Task: estimate the r2SCAN+rVV10 result for LiCuThI$_{6}$ (R3).
Answer: electron effective mass 2.74 m_e

In experiments on CdS (P63mc), the electron mass is 0.2 m_e (300 K).
Task: estimate the DFT-r2SCAN result for hawleyite (CdS).
Answer: electron effective mass 0.16 m_e

Q: What does DFT-r2SCAN give for LiMnSb (R$\bar{3}$m)?
A: The electron effective mass is 1.18 m_e.

Task: estimate the r2SCAN+rVV10 result for SbTeI (C2/m).
Answer: electron effective mass 0.29 m_e

Q: What does DFT-PBE give for Sr3WP4 (I-43m)?
A: The electron effective mass is 0.21 m_e.

Task: estimate the DFT-r2SCAN result for Na$_{2}$CdZnP$_{2}$ (Pmmn).
Answer: electron effective mass 0.13 m_e

Task: estimate the r2SCAN+rVV10 result for In$_{2}$GaSbSe$_{3}$ (P3m1).
Answer: electron effective mass 0.11 m_e

Task: estimate the r2SCAN+rVV10 result for AgZn$_{2}$GaTe$_{4}$ (I$\bar{4}$2m).
Answer: electron effective mass 0.11 m_e

Q: What does DFT-r2SCAN give for Tl$_{2}$BaO$_{4}$ (Pnma)?
A: The electron effective mass is 0.21 m_e.

Task: estimate the r2SCAN+rVV10 result for TlAlSe$_{2}$ (I4/mcm).
Answer: electron effective mass 0.29 m_e

Q: What does r2SCAN+D4 give for Ge$_{2}$Te$_{3}$Br$_{4}$ (P$\bar{3}$m1)?
A: The electron effective mass is 0.38 m_e.

Task: estimate the DFT-r2SCAN result for CaPbBr4 (P21212).
Answer: electron effective mass 1.34 m_e